Calculations on NaCr5Se8 in C2/m with r²SCAN yield a density of states effective mass for electrons of 2.6 m0, a CB effective density of states at room temperature of 1.1e+20 cm^-3, an energy difference from the first conduction band to the next with the same spin of 0.00 eV, an absolute energy difference between the majority- and minority-spin conduction band edges of 0.57 eV, a mh* of 1.0 m0 and a hole DOS effective mass of 1.9 m0. With r²SCAN, we obtain for Ac1 O3 Sc1 in Imma a density of states effective mass for electrons of 1.2 m0, a CB effective density of states at room temperature of 3.4e+19 cm^-3, a gap to the next-higher conduction band of 0.15 eV, a mh* of 1.5 m0, a hole DOS effective mass of 1.5 m0 and a VB effective density of states at room temperature of 4.8e+19 cm^-3. With r2SCAN+U+rVV10, we obtain for Br6 Co1 Mg2 in P-31m a density of states effective mass for electrons of 7.4 m0, a CB effective density of states at room temperature of 5.1e+20 cm^-3, an energy difference from the first conduction band to the next with the same spin of 0.53 eV, a mh* of 7.8 m0, a hole DOS effective mass of 17 m0 and a VB effective density of states at room temperature of 1.7e+21 cm^-3. Calculations on Ba1 Cr1 O7 P2 in P-1 with r2SCAN+U yield a density of states effective mass for electrons of 15 m0, a CB effective density of states at room temperature of 1.5e+21 cm^-3, an energy difference from the first conduction band to the next with the same spin of 0.01 eV, a mh* of 25 m0, a hole DOS effective mass of 14 m0 and a VB effective density of states at room temperature of 1.3e+21 cm^-3. With r²SCAN, we obtain for Ag2 F8 Rh1 Tl1 in P2/m a density of states effective mass for electrons of 1.0 m0, a CB effective density of states at room temperature of 2.5e+19 cm^-3, a gap to the next-higher conduction band of 1.54 eV, a mh* of 3.2 m0, a hole DOS effective mass of 5.8 m0 and a VB effective density of states at room temperature of 3.5e+20 cm^-3. With r2SCAN+U, we obtain for Na2CdCoO4 in I-4 a density of states effective mass for electrons of 11 m0, a CB effective density of states at room temperature of 9.2e+20 cm^-3, an energy difference from the first conduction band to the next with the same spin of 0.00 eV, a mh* of 18 m0, a hole DOS effective mass of 15 m0 and a VB effective density of states at room temperature of 1.5e+21 cm^-3. With r2SCAN+rVV10, we obtain for Br6 Li1 Na2 Pu1 in R3 a density of states effective mass for electrons of 16 m0, a CB effective density of states at room temperature of 1.7e+21 cm^-3, an energy difference from the first conduction band to the next with the same spin of 0.01 eV, an absolute energy difference between the majority- and minority-spin conduction band edges of 1.67 eV, a hole DOS effective mass of 23 m0 and a VB effective density of states at room temperature of 2.7e+21 cm^-3. Calculations on Mo2OF8 in C2/m with r2SCAN+U+rVV10 yield a density of states effective mass for electrons of 4.8 m0, a CB effective density of states at room temperature of 2.6e+20 cm^-3, an energy difference from the first conduction band to the next with the same spin of 0.15 eV, an absolute energy difference between the majority- and minority-spin conduction band edges of 0.93 eV, a mh* of 18 m0 and a hole DOS effective mass of 12 m0. With r²SCAN, we obtain for Li2 O7 P2 Sr1 in R32 a density of states effective mass for electrons of 0.61 m0, a CB effective density of states at room temperature of 1.2e+19 cm^-3, a gap to the next-higher conduction band of 1.95 eV, a mh* of 4.7 m0, a hole DOS effective mass of 9.4 m0 and a VB effective density of states at room temperature of 7.2e+20 cm^-3. Calculations on β-copper pyrophosphate in C2/m with r²SCAN yield a density of states effective mass for electrons of 13 m0, a CB effective density of states at room temperature of 1.1e+21 cm^-3, an energy difference from the first conduction band to the next with the same spin of 0.00 eV, a mh* of 6.5 m0, a hole DOS effective mass of 11 m0 and a VB effective density of states at room temperature of 9.3e+20 cm^-3. With r2SCAN+rVV10, we obtain for Rb3 Sb1 Te6 Y2 in C2/m a density of states effective mass for electrons of 2.7 m0, a CB effective density of states at room temperature of 1.1e+20 cm^-3, a gap to the next-higher conduction band of 0.08 eV, a mh* of 1.2 m0, a hole DOS effective mass of 5.3 m0 and a VB effective density of states at room temperature of 3.1e+20 cm^-3. Calculations on Hg1 O6 Rb2 Se2 in R-3m with r²SCAN yield a density of states effective mass for electrons of 0.60 m0, a CB effective density of states at room temperature of 1.2e+19 cm^-3, a gap to the next-higher conduction band of 2.32 eV, a mh* of 8.7 m0, a hole DOS effective mass of 16 m0 and a VB effective density of states at room temperature of 1.6e+21 cm^-3. With r²SCAN, we obtain for Cu1 O6 Sc1 Te1 in P42nm a density of states effective mass for electrons of 13 m0, a CB effective density of states at room temperature of 1.2e+21 cm^-3, an energy difference from the first conduction band to the next with the same spin of 0.00 eV, a mh* of 1.9 m0, a hole DOS effective mass of 1.9 m0 and a VB effective density of states at room temperature of 6.3e+19 cm^-3. Calculations on Rb3 S6 Sm1 Y2 in C2/m with r2SCAN+rVV10 yield a density of states effective mass for electrons of 1.4 m0, a CB effective density of states at room temperature of 4e+19 cm^-3, a gap to the next-higher conduction band of 0.46 eV, a mh* of 0.95 m0, a hole DOS effective mass of 1.8 m0 and a VB effective density of states at room temperature of 6e+19 cm^-3. With r²SCAN, we obtain for Na2SiTeO6 in R3 a density of states effective mass for electrons of 0.58 m0, a CB effective density of states at room temperature of 1.1e+19 cm^-3, a gap to the next-higher conduction band of 4.02 eV, a mh* of 14 m0, a hole DOS effective mass of 32 m0 and a VB effective density of states at room temperature of 4.5e+21 cm^-3. Calculations on ordered Ba0.25Sr0.75ZrSe3 in Pm with r2SCAN+rVV10 yield a density of states effective mass for electrons of 0.77 m0, a CB effective density of states at room temperature of 1.7e+19 cm^-3, a gap to the next-higher conduction band of 0.04 eV, a mh* of 0.50 m0, a hole DOS effective mass of 0.56 m0 and a VB effective density of states at room temperature of 1e+19 cm^-3.